DFT results

Crystal, System, Functional, Remark, Result
GeO2 on Ge(001), "Ge dangling bond (backed by three O) (charge -1; 3.4 Å into the amorphous GeO2 from the interface; nearest its centre are Ge at 0.0 Å, O at 1.9 Å and O at 1.9 Å) in a stack", PBEsol on HSE06 geometries, atoms' shifts narrowly missed their lab check; one small model of the interface, "initial-state O 1s binding-energy shift caused by the defect (one atom 3.9 Å from the defect's centre, the higher in value of 2 sorts there) -0.33 eV; initial-state O 1s binding-energy shift caused by the defect (one atom 4.0 Å from the defect's centre, the lower in value of 2 sorts there) -0.50 eV; initial-state O 1s binding-energy shift caused by the defect (one atom 4.0 Å from the defect's centre, the higher in value of 2 sorts there) -0.27 eV; initial-state O 1s binding-energy shift caused by the defect (one atom 4.1 Å from the defect's centre) -0.36 eV"
Al₂O₃/cation-terminated In₀.₅Ga₀.₅As(001), "Ga dangling bond (backed by two As and one O) with Si in place of the Ga (charge +2; 0.9 Å into the In0.5Ga0.5As from the interface; nearest its centre are Si at 0.0 Å, O at 1.6 Å and As at 2.3 Å) in a stack", PBEsol on HSE06 geometries, atoms' shifts narrowly missed their lab check; one small model of the interface; the alloy is an ordered stand-in; includes a wider rearrangement of the stack; the defect has rebonded away from its first site, initial-state O 1s binding-energy shift caused by the defect (one atom 4.2 Å from the defect's centre) 0.32 eV; initial-state Ga 2p binding-energy shift caused by the defect (one atom 4.3 Å from the defect's centre) 0.47 eV; initial-state As 3d binding-energy shift caused by the defect (one atom 4.4 Å from the defect's centre) 0.39 eV; initial-state O 1s binding-energy shift caused by the defect (one atom 4.4 Å from the defect's centre) 0.42 eV
non-crystalline Al₂O₃ layer over a non-crystalline InGaZnO₄ underlayer, "O vacancy with added H (charge +3; 1.6 Å into the amorphous InGaZnO4 from the interface; nearest its centre are H at 0.0 Å, O at 1.0 Å and Zn at 2.5 Å) in a stack", PBEsol on HSE06 geometries, atoms' shifts narrowly missed their lab check; one small model of the interface; includes a wider rearrangement of the stack; an unsure alignment; atoms move off their sites; the passivant doesn't stay bonded at the defect, initial-state O 1s binding-energy shift caused by the defect (one atom 1.0 Å from the defect's centre) 2.33 eV; initial-state Zn 2p binding-energy shift caused by the defect (one atom 2.5 Å from the defect's centre) 0.93 eV; initial-state In 3d binding-energy shift caused by the defect (one atom 2.7 Å from the defect's centre) 0.82 eV; initial-state O 1s binding-energy shift caused by the defect (one atom 2.7 Å from the defect's centre) -0.01 eV; initial-state O 1s binding-energy shift caused by the defect (one atom 2.8 Å from the defect's centre) 1.16 eV; initial-state In 3d binding-energy shift caused by the defect (one atom 2.9 Å from the defect's centre) 0.54 eV
orthorhombic Hf0.5Zr0.5O2 between W(001) electrodes with 6.0 more O per nm², "O vacancy (1.4 Å outside the electrode's outer plane that the polarization points away from; nearest its centre are O at 0.1 Å, W at 2.1 Å and Hf at 2.1 Å) in a stack", PBEsol on r2SCAN geometries, "atoms' shifts narrowly missed their lab check; one small model of the interface; the stack has a lower, rebuilt form; atoms move off their sites; the defect has rebonded away from its first site", "initial-state O 1s binding-energy shift caused by the defect (one atom 3.1 Å from the defect's centre) 0.25 eV; initial-state O 1s binding-energy shift caused by the defect (one atom 3.3 Å from the defect's centre) 0.05 eV; initial-state W 4f binding-energy shift caused by the defect (mean over 2 atoms 3.4 Å from the defect's centre) 0.06 eV; initial-state Hf 4f binding-energy shift caused by the defect (one atom 3.5 Å from the defect's centre, the lower in value of 2 sorts there) 0.05 eV; initial-state Hf 4f binding-energy shift caused by the defect (one atom 3.5 Å from the defect's centre, the higher in value of 2 sorts there) 0.11 eV; initial-state O 1s binding-energy shift caused by the defect (mean over 2 atoms 3.5 Å from the defect's centre, the lower in value of 2 sorts there) 0.00 eV"
non-crystalline HfO₂ layer over a non-crystalline In₃GaZn₂O₈ underlayer, "interstitial H (charge +1; 6.2 Å into the amorphous In3GaZn2O8 from the interface; nearest its centre are H at 0.0 Å, O at 1.0 Å and O at 1.4 Å) in a stack", PBEsol on HSE06 geometries, atoms' shifts narrowly missed their lab check; one small model of the interface, initial-state O 1s binding-energy shift caused by the defect (one atom 3.8 Å from the defect's centre) 0.19 eV; initial-state O 1s binding-energy shift caused by the defect (one atom 3.9 Å from the defect's centre) 0.14 eV; initial-state In 3d binding-energy shift caused by the defect (one atom 3.9 Å from the defect's centre) 0.13 eV
HfO₂ on Si(001) with an interfacial SiO₂ layer, "interstitial O (charge 0; 1.1 Å into the amorphous SiO2 from the Si/SiO2 interface at the channel's upper face; nearest its centre are O at 0.0 Å, Si at 1.6 Å and Si at 1.6 Å) in a stack", PBEsol on HSE06 geometries, atoms' shifts narrowly missed their lab check; one small model of the interface; atoms move off their sites, initial-state O 1s binding-energy shift caused by the defect (one atom 4.1 Å from the defect's centre) -0.01 eV; initial-state Si 2p binding-energy shift caused by the defect (one atom 4.1 Å from the defect's centre) 0.43 eV
Al₂O₃-covered GaN(0001), "interstitial H (charge +1; 1.3 Å into the GaN from the interface at the Ga face (0001) of GaN; nearest its centre are H at 0.0 Å, N at 1.0 Å and Ga at 2.1 Å) in a stack", PBEsol on HSE06 geometries, atoms' shifts narrowly missed their lab check; one small model of the interface; the glass has partly ordered, "initial-state O 1s binding-energy shift caused by the defect (one atom 2.6 Å from the defect's centre) 0.74 eV; initial-state N 1s binding-energy shift caused by the defect (one atom 2.7 Å from the defect's centre) 0.49 eV; initial-state N 1s binding-energy shift caused by the defect (one atom 3.0 Å from the defect's centre) 0.35 eV; initial-state Ga 2p binding-energy shift caused by the defect (one atom 3.3 Å from the defect's centre, the lower in value of 2 sorts there) 0.32 eV; initial-state Ga 2p binding-energy shift caused by the defect (one atom 3.3 Å from the defect's centre, the higher in value of 2 sorts there) 0.38 eV; initial-state N 1s binding-energy shift caused by the defect (one atom 3.3 Å from the defect's centre) 0.33 eV"
amorphous Al₂O₃ film on bixbyite-phase In₂O₃(001), "Mg on In's site with added H (charge 0; 3.8 Å into the bixbyite In2O3 from the interface; nearest its centre are H at 1.1 Å, Mg at 1.1 Å and O at 1.4 Å) in a stack", PBEsol on HSE06 geometries, atoms' shifts narrowly missed their lab check; one small model of the interface, initial-state O 1s binding-energy shift caused by the defect (one atom 4.0 Å from the defect's centre) 0.05 eV